Simulation summary

| crystal | space group | system | functional | remark | result |
|---|---|---|---|---|---|
| Ag2GaBO4 | I-4 | +0.75% equibiaxial strain in (001) | HSE06 | without LO-TO splitting | ω_max(Γ) 886 1/cm |
| cesium rubidium bismuth fluoride (CsRb2BiF6) | R3 | - | r2SCAN | - | unit-cell parameter a 6.947 Å; lattice constant c 16.75 Å; density 4.461 g/cm³; average nearest-neighbor distance 2.431 Å; shortest F nearest-neighbour distance 2.204 Å; maximum first-shell F–neighbour separation r_max 2.335 Å |